Simulation summary

With r2SCAN ΔSCF, we obtain for an O atom (neighbours Ga at 1.89 Å (which has 5 O), Ga at 1.92 Å (4 O), Zn at 1.93 Å (4 O); 3.53 Å from the defect) at interstitial H (charge -1; as H on metal; nearest metals Ga at 1.7 Å, Zn at 1.8 Å, Zn at 2.6 Å, In at 3.0 Å and Ga at 3.1 Å) in a-InGaZnO₄ cooled at a rate of 270 × 10¹² K/s (remark: not checked against measurements; a learned potential made the glass; usually not the lowest form at this charge; without the cell's charged background, about 0.2 eV higher per unit of positive charge) an O 1s core-level shift (CLS) from the mean O binding energy in the pristine film of -0.17 eV.